First-principles data

TASK predicts that the (010) surface of ScInN2 (scandium indium nitride) [Pmc2_1] (18.3 Å film) has an ionisation energy of 5.1 eV.
HSE03 gives Ti2VSe6 (titanium vanadium selenide) [C2/m] a calculated band gap of 0.0 eV.
r2SCAN-L predicts that In substituting for Sn in NbS2Se2Sn [P-3m1] (1 in 4) (remark: doubtful: it includes the strain energy of another functional's geometry) has an energy of substitution of 0.0 eV.
r2SCAN meta-GGA gives the (100) surface of Hf-Fe-Ni compound Hf6FeNi [I4/mmm] (11.2 Å film) an average nearest-neighbour interatomic distance of 2.712 angstrom, a z_max − z_min of the slab's atomic positions of 8.961 angstrom and a shortest interatomic distance of 2.550 angstrom.
r2SCAN meta-GGA gives a neutral Cs-site vacancy (next to 4 Cs, 3 Cu, 4 Rb and 3 Sb) in Cs3Rb2CuSb2 (cesium rubidium copper antimonide) [R-3m] (32-atom cell) a mean radial shift ⟨Δr⟩ of the defect's first neighbours (negative if inward) of -0.148 angstrom and a largest displacement magnitude among host-lattice atoms of 0.854 angstrom.
HSE06 hybrid DFT predicts that the Hf-Pt-Au-Al compound Hf4PtAu7Al4 [Imm2] (middle pair) (remark: doubtful: it includes the strain energy of another functional's geometry) has an energy of the pair relative to the two isolated defects of 0.178 eV.
HSE06 hybrid DFT gives Y3Sc2In2N7 [R3m] a calculated largest spacing between adjacent energy levels near the Fermi level of 1.890 eV and a calculated HOMO-LUMO gap of 1.890 eV.
HISS predicts that the (110) surface of Mn-Fe-Ni compound Mn3Fe3Ni4 [P4/mmm] (3.5 Å film) has a DOS near E_F (about ±0.2 eV) of 0.196 states/eV per atom, a degree of spin polarisation around E_F of 26.62 % and a maximum spin magnetic moment on a single atom of 4.229 μB.
HSE06 hybrid DFT gives the (001) surface of CsHg2GaSe4 [I222] (4.6 Å film) an average nearest-neighbour interatomic distance of 2.612 angstrom, a z_max − z_min of the slab's atomic positions of 3.162 angstrom and a shortest interatomic distance of 2.444 angstrom.
r2SCAN meta-GGA gives Hg substituting for Zn (site 1 of 2) in HfAu5Zn4 [P4/mmm] (1 in 16) a DOS near E_F (about ±0.4 eV) of 0.368 states/eV per atom.
r2SCAN meta-GGA predicts that a neutral Sn-on-Hf antisite (14-fold site) in Hf-Sn compound Hf5Sn4 [P6_3/mcm] (36-atom cell) has a mean radial shift ⟨Δr⟩ of the defect's first neighbours (negative if inward) of 0.021 angstrom and a largest displacement magnitude among host-lattice atoms of 0.146 angstrom.
vdW-DF-C09 gives Sn substituting for In in Cu2InGaO4 (copper indium gallium oxide) [Imm2] (1 in 4) a calculated HOMO-LUMO gap of 0.000 eV.